DFT results

Q: What does TASK give for the calcium tin chloride CaSnCl4 (space group C2/m, monoclinic)?
A: The conduction-band effective mass is 1.04 m_0.

Q: What does GFN1-xTB (tight binding) give for Al4As3Sb (space group R3m) (remark: without LO-TO splitting)?
A: The highest optical phonon frequency at Γ is 403 cm⁻¹.

Q: What does HSE give for KNbO3 (space group Pm-3m) (+1% uniaxial strain along [001], other dimensions held)?
A: The threshold energy for strong absorption (10 per micrometer) is 3.690 eV, the spectral reflectance at 589 nm is 15.19 %, the optical constant n at 589 nm is 2.277, the imaginary refractive index (589 nm) is 0.000 and the optical constant n at 193 nm is 2.143.
Measurements on unstrained KNbO3 (Amm2) find a refractive index of 2.33 (at 633 nm).

Q: What does vdW-DF-cx give for Ti3Pt4 (space group I4/mmm)?
A: The formation enthalpy is -0.8 eV/atom.